{"formula": "monoclinic hafnia", "sg": "P21/c, #14", "case": "Nb_{Hf}–H_{i} pair, charge +1, C1 symmetry, atom: the defect's H, with 1 O and 1 Nb as neighbours", "xc": "r2SCAN meta-GGA", "largest principal self-force constant with all other atoms frozen [eV/Å²]": 41.6, "second-largest eigenvalue of the single-atom Hessian (all other atoms frozen) [eV/Å²]": 3.25, "on-site force constant along the softest direction (all other atoms fixed) [eV/Å²]": 2.22, "E_ZP(H) − E_ZP(D) in the harmonic approximation [meV]": 89}
{"formula": "InGaZnO4 (amorphous, low density, 4.75 g/cm³)", "case": "O atom (bonded to 1 In and 3 Zn; 3.53 Å from the defect) at an O vacancy holding one H (charge +1; as H on metal; the missing O was bonded to 2 In, 1 Ga and 1 Zn; nearest metals Zn at 2.1 Å, Ga at 2.2 Å, In at 2.6 Å, In at 2.7 Å and Ga at 3.3 Å)", "xc": "r2SCAN meta-GGA", "remark": "not checked against measurements; a learned potential made the glass; without the cell's charged background, about 0.2 eV higher per unit of positive charge; with the core hole its sign may differ", "initial-state O 1s binding energy relative to the average for oxygen in the defect-free film [eV]": 0.01, "ΔE_B(O 1s, initial state) with respect to the same site in the defect-free cell [eV]": 0.24}
{"formula": "gaseous PbOF", "case": "name: fluorooxolead", "xc": "ωB97M-V//ωB97X-D3(BJ)", "remark": "not checked against measurements; unsure, as CCSD(T) disagrees", "vertical EA [eV]": 2.34}
{"formula": "SiBr3CH3 on the Si-terminated C49-TiSi2(021) surface (a < c < b)", "xc": "optB88-vdW//rev-vdW-DF2", "remark": "the same calculation in rev-vdW-DF2 missed its lab check on binding energies", "Gibbs free energy change on adsorption (harmonic) at 200 °C and 10 Pa [eV]": 0.73, "Gibbs free energy change on adsorption (harmonic) at 300 °C and 10 Pa [eV]": 0.99, "Gibbs free energy change on adsorption (harmonic) at 400 °C and 10 Pa [eV]": 1.24}
{"formula": "originally clean (10-10) surface of β-Si3N4 after replacement of 2 N with 3 O per site at a site density of 2.3 nm⁻²", "case": "1.32 nm² cell", "xc": "r2SCAN+rVV10", "remark": "a rebuilt layer, which a real surface needn't reach", "mean Bader charge before modification of surface Si bonded to 1 O of the added atoms [e]": 3.16, "post-modification mean Bader charge of surface Si bound to 1 added O [e]": 3.21, "mean d(Si–N) of intact back bonds, pre-modification, surface Si receiving 1 added O [Å]": 1.747, "average length of the unbroken Si–N back bonds after surface modification, for surface Si atoms with 1 added O attached [Å]": 1.749}
{"formula": "alpha-aluminum oxide", "sg": "R-3c, #167", "case": "N_{O}, charge -1", "xc": "r2SCAN meta-GGA", "remark": "such values missed their lab check", "initial-state chemical shift of the O 1s binding energy with respect to the defect-free host, averaged over 2 atoms located 2.6 Å from the center of the defect [eV]": -0.72, "initial-state chemical shift of the O 1s binding energy with respect to the defect-free host, averaged over 2 atoms located 2.7 Å from the center of the defect [eV]": -0.65, "initial-state chemical shift of the O 1s binding energy with respect to the defect-free host, averaged over 4 atoms located 2.8 Å from the center of the defect [eV]": -0.51, "initial-state chemical shift of the O 1s binding energy with respect to the defect-free host, averaged over 3 atoms located 2.9 Å from the center of the defect [eV]": -0.44}
{"formula": "NH adsorbate on a tetragonal MoSi2(112) slab with Si termination and a pre-existing Si adlayer of 16.9 atoms/nm²", "case": "1.24 nm² cell", "xc": "r2SCAN+rVV10//rev-vdW-DF2", "remark": "the same calculation in rev-vdW-DF2 missed its lab check on clean surfaces; the surface itself rearranges; the layer rearranges into a lower form than its reference", "formation energy relative to NH3(g) and H2(g) [eV]": -1.33, "shift in adsorption energy vs. the clean surface (positive if weaker) [eV]": -0.73}
{"formula": "CH3CHCHCH2 adsorbed on the Ru(0001) surface", "xc": "RPBE//rev-vdW-DF2", "remark": "the same calculation in rev-vdW-DF2 missed its lab check", "formation energy relative to CH4(g) and H2(g) [eV]": 3.79}
{"formula": "Sr4Ti3O10 in the Ruddlesden-Popper structure with 4 substitutional Ca on the Sr sublattice per 2-formula-unit cell", "case": "lowest arrangement found, stress-free, space group Aea2, the ideal Ruddlesden-Popper cell's axes a ≤ b", "xc": "DFT (PBEsol)", "remark": "the same calculation in r2SCAN+rVV10 missed its lab check; the Ruddlesden-Popper cell can't hold tilts that may lower it; the cell is polar, so this may be a frozen ferroelectric's response", "soft-mode frequency along the a axis [cm^-1]": 90, "wavenumber of the soft transverse optical phonon polarised along b [cm^-1]": 90, "wavenumber of the soft transverse optical phonon polarised along c [cm^-1]": 189, "Δε_soft/ε_ion along a": 0.14, "b-axis soft-mode contribution normalized to the b-axis ionic dielectric constant": 0.14, "proportion of the ionic dielectric response along c arising from the soft phonon": 0.33}
{"formula": "N atom adsorbed on Rh(111) at a C precoverage of 4.0 nm⁻²", "case": "1.01 nm² cell", "xc": "rev-vdW-DF2", "remark": "this method missed its lab check on clean surfaces", "formation energy relative to NH3(g) and H2(g) [eV]": 0.84, "shift in adsorption energy vs. the clean surface (positive if weaker) [eV]": 0.49}
{"formula": "CH3* + O* → CH2* + OH* on W(110)", "xc": "r2SCAN+rVV10//rev-vdW-DF2", "remark": "not checked against measurements", "energy of reaction with all species adsorbed separately [eV]": 0.89}
{"formula": "2×1 reconstruction of the clean Si(001) surface", "case": "reaction SiH2Cl2(g) → SiH2Cl* + Cl* (dissociative adsorption; the two halves go to the two atoms of one dimer) at whichever two nearby dimer atoms give the lowest path (bare Si and bare Si), 2.36 nm² cell", "xc": "transition-state theory on r2SCAN+rVV10", "remark": "this method missed its lab check on barriers", "log10 of the rate coefficient in s⁻¹ for crossing the barrier out of the adsorbed state at 800 °C": 11.7, "log10 of the rate coefficient in s⁻¹ for crossing the barrier out of the adsorbed state at 1000 °C": 11.7}
{"formula": "the first intermediate in the aqueous cleavage of the Si-O bond of Si(OH)3-OGa(OH)2(H2O) (a cluster model of a silicate of Ga) by acid hydrolysis with H3O⁺", "case": "3 further explicit waters, etchant at 1 mol/L, associative path; at this point: adduct", "xc": "B3LYP-D4/C-PCM", "Si(central)–O(leaving) bond length [Å]": 1.764}
{"formula": "Ir(CH2CHCCH2)Cp adsorbed on Ir(211)", "xc": "r2SCAN+rVV10//rev-vdW-DF2", "remark": "the same calculation in rev-vdW-DF2 missed its lab check", "formation energy referenced to solid Ir and gas-phase CH4 and H2 [eV]": 7.07}
{"formula": "wurtzite AlN", "sg": "P63mc", "case": "interstitial H, net spin 1 μB at charge 0 and 0 μB at charge -1", "xc": "r2SCAN + one-dimensional multiphonon theory with HSE06 coupling", "remark": "one charge is never the lowest (negative U); other routes probably dominate; such values missed their lab check badly, and real capture can be far faster", "direct non-radiative multiphonon capture cross-section for holes at room temperature, defect initially in charge state -1 [cm²]": 8.5e-18}
{"formula": "titanium trialuminide", "sg": "I4/mmm, #139", "case": "Zn_{Al}, the lowest of the inequivalent sites", "xc": "r2SCAN meta-GGA", "remark": "not checked against measurements", "defect formation energy of dissolved Zn, chemical potentials fixed by bulk Zn and bulk Al [eV]": 0.53}
{"formula": "half-Heusler HfRuSb", "case": "r2SCAN structure", "xc": "DFT (PBEsol)", "Sharvin conductance per unit area through the (001) plane [×10¹⁵ S/m²]": 0.735, "Sharvin conductance per unit area through the (110) plane [×10¹⁵ S/m²]": 0.715, "Sharvin conductance per unit area through the (111) plane [×10¹⁵ S/m²]": 0.708}
{"formula": "amorphous SiO2 (1.4 free OH per nm²)", "case": "ligand transfer O* + TiF4 → O-TiF3* + F*, which hands F to a top Si atom (originally bonded to 4 O), 1.45 nm² cell", "xc": "rev-vdW-DF2//r2SCAN+rVV10", "remark": "not checked against measurements; one patch of a glass that a learned potential made; the site is in a strained three-membered ring; the surface is metastable, as it has a lower form", "adsorption energy of the reactant in the initial state, negative when bound [eV]": -0.75, "reaction energy relative to the separated reactants [eV]": -1.61}
{"formula": "reaction Sb(OH)(g) + e⁻ → Sb⁺(g) + OH⁻(g) + e⁻", "xc": "B2GP-PLYP-D3(BJ)//ωB97X-D3(BJ)", "remark": "not checked against measurements; an atom's spin-orbit lowering may be too small", "thermochemical threshold at 0 K [eV]": 9.90}
{"formula": "reaction Ni(tmeda)Cl2* + BH2* → Ni(tmeda)Cl* + BH2Cl* on Ni(111)", "case": "tmeda: tetramethylethylenediamine", "xc": "optB88-vdW//rev-vdW-DF2", "remark": "the same calculation in rev-vdW-DF2 missed its lab check; the path may rise further; the barrier may be far too high, as the path may not begin at the reactant's lowest pose; only an estimate, as no saddle converged", "E_a relative to separately adsorbed reactants [eV]": 0.30}
{"formula": "Ta(110) with adsorbed OH and no other surface species or termination layer", "case": "coverage 0.81 per nm², intact", "xc": "vdW-DF2", "remark": "the same calculation in r2SCAN+rVV10 missed its lab check; at best metastable, as a reacted form is lower in r2SCAN+rVV10", "electronic adsorption energy ΔE_ads, exothermic negative [eV]": -4.72}
{"formula": "N_O in amorphous In-Ga-Zn-O (In:Ga:Zn = 1:1:2)", "case": "at an O site originally bonded to Zn at 1.94 Å, Zn at 2.00 Å, In at 2.12 Å, Ga at 2.14 Å", "xc": "HSE06 hybrid DFT", "remark": "a learned potential made the glass; not checked against measurements, and a related check on crystals missed; the RPA puts such levels lower in energy; one site in one model", "(-/+) defect level below the bottom of the conduction band [eV]": 1.33}
{"formula": "pristine copper (111) substrate", "case": "O atom (in Cl3MoO; bonded to Mo) of the adsorbed product of the step MoOCl4 → MoOCl3* + Cl*, coverage 1.14 per nm²", "xc": "r2SCAN on r2SCAN+rVV10 geometries", "remark": "may be in another magnetic state; the product may have lower forms", "Bader effective charge of oxygen in the ground state [e]": -0.75, "Bader charge on core-ionised O, counting the hole's positive charge [e]": -0.59, "core-hole-induced increase in the adsorbate's Bader electron count (overestimates CT)": 0.96}
{"formula": "amorphous Ga-Zn mixed oxide with a molar Ga-to-Zn ratio of 1:2", "case": "O atom (neighbours Ga at 1.85 Å (which has 3 O), Ga at 1.92 Å (4 O), Ga at 1.94 Å (4 O); 2.56 Å from the defect) at an O vacancy (charge +1; the missing O was bonded to 1 Ga and 2 Zn; nearest metals Zn at 1.6 Å, Ga at 1.8 Å, Zn at 2.4 Å, Ga at 3.2 Å and Zn at 3.4 Å)", "xc": "r2SCAN meta-GGA", "remark": "a learned potential made the glass; this form is never the stable one in HSE06", "spin-up minus spin-down s-electron count in the atomic PAW sphere [electrons]": 0.005, "p component of the local spin magnetization in the PAW sphere [electrons]": 0.052}
{"formula": "amorphous In-Ga-Zn oxide (In:Ga:Zn = 1:2:1)", "case": "Ga atom (bonded to 5 O; 3.90 Å from the defect) at an O vacancy (charge +2; the missing O was bonded to 3 Ga; nearest metals Ga at 2.0 Å, Ga at 2.1 Å, Ga at 2.2 Å, Zn at 2.7 Å and Zn at 3.1 Å)", "xc": "r2SCAN meta-GGA", "remark": "such values missed their lab check; a learned potential made the glass", "C_Q(⁷¹Ga) [MHz]": 18.0, "η (EFG)": 0.87}
{"formula": "surface reaction cyclo[CH2CH2CH2CH2CH](ads) → cyclo[CH2CH2CH2CHCH](ads) + H(ads) on Mo(111)", "xc": "harmonic transition-state theory on rev-vdW-DF2", "remark": "this method missed its lab check on barriers", "log10 k_f(200 °C) in s⁻¹": 11.1, "log10 k_f(300 °C) in s⁻¹": 11.5, "log10 k_f(400 °C) in s⁻¹": 11.7, "log10(k_rev/s⁻¹) at 300 °C, per site at unit coverages": 5.6}
{"formula": "gas-phase reaction NHCHCHNH → NHCHCHN + H", "xc": "ωB97M(2)//PBE0-D3(BJ)", "molar reaction enthalpy at 298 K [kJ mol⁻¹]": 384.3}
{"formula": "Cl⁻ production by DEA to gas-phase ZrClBr2 with ZrBr2 as the neutral fragment", "xc": "ωB97M-V//ωB97X-D3(BJ)", "remark": "not checked against measurements", "thermochemical threshold at 0 K [eV]": 1.65}
{"formula": "gas-phase reaction Bi(iBu)3 → Bi(iBu)2 + iBu", "xc": "CCSD(T)//PBE0-D3(BJ)", "remark": "not checked against measurements", "BDE at 298 K [kJ mol⁻¹]": 209.8}
{"formula": "Au adatom on a free-standing 1H-WSe2 monolayer with a V_Se2 column vacancy (top and bottom Se of the same column missing)", "case": "where it lands, in a periodic sheet of 79 atoms", "xc": "r2SCAN+rVV10", "highest occupied level relative to vacuum on the atom side [eV]": -4.44, "energy of the lowest unoccupied state referenced to the atom-side vacuum level [eV]": -4.00}
{"formula": "gaseous RhHCl2", "xc": "r2SCAN-D4//ωB97X-D3(BJ)", "spin-state splitting (singlet minus triplet) [kJ mol⁻¹]": 26.8}
{"formula": "Ru(tmm) adsorbed on Al-terminated RuAl(100)", "case": "tmm: trimethylenemethane", "xc": "RPBE//rev-vdW-DF2", "remark": "the same calculation in rev-vdW-DF2 missed its lab check", "formation energy referenced to solid Ru and gas-phase CH4 and H2 [eV]": 4.80}